Simulation summary

We ran PET-MAD-S 1.6 (machine-learned potential) on Ti₄NbGe₃ (space group I4/mcm) and found that its average volume per atom is 16.2 Å³/atom.
We ran HISS on Rb₂NiCl₅(100) surface (space group I4mm) (film thickness 14.1 Å) and found that its calculated E_g is 2.04 eV.
We ran r²SCAN on a (11-20) film of Ag₅Al (approx. thickness: 9 Å, orientation: {110} (parent cubic basis)) and found that its electron work function is 4.24 eV.
When a substitutional tungsten impurity at the tantalum site (W_Ta) (site 1 of 3) in Ta₃Nb₅C₄ (space group P3m1) (on 1 of 12 sublattice sites) is calculated with r2SCAN+rVV10+SOC (remark: doubtful: it includes the strain energy of another functional's geometry), the substitution energy E_sub is 1.01 eV.
When Ag₉Cu (space group P2/m) is calculated with PET-OMat-S (machine-learned potential), the average volume per atom is 17.3 Å³/atom.
When InSnBi(11-20) surface (space group P3m1) (film thickness 5.1 Å) is calculated with SevenNet-l3i5 (machine-learned potential), the surface energy σ is 0.23 J m⁻².
When MgLaAu₂Zn₂ (space group P-3m1) is calculated with r²SCAN, the average volume per atom is 20.5 Å³/atom.
When RuSn (space group Cmmm) is calculated with r²SCAN, the total magnetic moment per atom is 0.41 μB/atom.
We ran MS2 on CaMgAgGaSe₄ (space group I-4) and found that its average electron effective mass is 0.19 m_e.
We ran WC on Mg₄Au₃Cu (space group R-3m) and found that its density of states within about 0.4 eV of the Fermi energy is 0.282 states/eV per atom.
When Al substituting for Ni in Mn3Ni (space group Fmmm) (1 in 8) is calculated with GGA-PBEsol (remark: doubtful), the substitution energy E_sub is -0.06 eV.
We ran HSE on the (100) surface of Ta4N5 (space group I4/m) (10.2 Å film) and found that its electron work function is 2.93 eV.
When a substitutional gallium impurity at the cadmium site (Ga_Cd) (site 2 of 5) in Cd₅ZnS₃Te₃ (space group Cm) (on 1 of 15 sublattice sites) is calculated with r²SCAN, the a-axis length is 16.11 Å, the lattice parameter b is 4.361 Å, the c is 10.17 Å, the avg. dopant–NN distance (4 neighbors) is 2.539 Å and the relative variation of the volume per atom is -0.265 %.
We ran GGA-PBEsol on a neutral missing carbon atom (v_C) in TiFe₃C (space group Pm-3m) (35-atom supercell, referenced to the pure elements) and found that its defect formation enthalpy ΔH_f is 0.85 eV.
We ran TM on the neutral carbon interstitial (Cᵢ) in HfZrZn₂ (space group P4/mmm) (32-atom supercell, referenced to the pure elements) (remark: doubtful: it includes the strain energy of another functional's geometry) and found that its defect formation enthalpy ΔH_f is 0.14 eV.
When MoReS4 (space group Cm) is calculated with HSE03, the calculated E_g is 0.65 eV.
We ran GGA-PBEsol on rock-salt ScN (space group Fm-3m) and found that its calculated gap between the highest occupied and lowest unoccupied levels is 0.115 eV.
When neutral platinum on the palladium site (Pt_Pd) (site 7 of 7) in Pt₃Pd₁₃ (space group Amm2) (platinum-rich, 32 atoms/cell) is calculated with r2SCAN+D3(BJ) (remark: doubtful: it includes the strain energy of another functional's geometry), the defect formation enthalpy ΔH_f is -0.08 eV.
We ran GGA-PBEsol on a neutral Ga vacancy in InGaAl4As6 (space group P3m1) (48-atom cell) (remark: doubtful: the moment doesn't fit the electron count, so bands are partly filled on this k-mesh) and found that its net spin magnetisation per cell is 0.803 μ_B and its maximum spin magnetic moment on a single atom is 0.132 μ_B.
We ran r²SCAN on α2-trititanium aluminide(10-10) surface (film thickness 4.9 Å) and found that its average nearest-neighbor distance ⟨d_NN⟩ is 2.638 Å, its height difference between the highest and lowest nuclei in the film is 3.159 Å and its minimum distance between any two atoms is 2.566 Å.
When beta-potassium borohydride(100) surface (film thickness 7.0 Å) is calculated with LDA, the electron affinity χ is 1.52 eV.
We ran optPBE-vdW on Re substituting for V in VCo3 (space group Pm-3m) (1 in 8) (remark: doubtful: it includes the strain energy of another functional's geometry) and found that its substitution energy E_sub is 0.77 eV.
When a substitutional cadmium impurity at the tungsten site (Cd_W) (6-fold site) in pentatungsten trisilicide (space group C2/c) (on 1 of 20 sublattice sites) is calculated with GGA-PBEsol, the substitution energy E_sub is 2.94 eV.
We ran HSE on SnSi2O6 (space group C222) and found that its average volume per atom is 16.2 Å³/atom.